Calculated properties

La5Fe3In2 (No. 199)
functional: r2SCAN
formation enthalpy: -0.02 eV per atom

Sc4Pt3In (No. 123)
functional: r2SCAN
formation enthalpy: -1.08 eV per atom

YPdSn2 (P4/nmm)
functional: r2SCAN
formation enthalpy: -0.71 eV per atom

Hf2ON2 (No. 1)
functional: r2SCAN
formation enthalpy: -2.46 eV per atom